Simulation summary

According to PBEsol+D3(BJ), the neutral V(Ga) defect (site 1 of 2) in delta-gallium sesquioxide (40-atom cell) has a net spin moment of the cell of 3 μB and a largest spin moment on one atom of 0.599 μB.
At the PET-MAD-S 1.6 (machine-learned potential) level, Cu8In (I4/mmm) shows a volume of 12.5 Å³ per atom.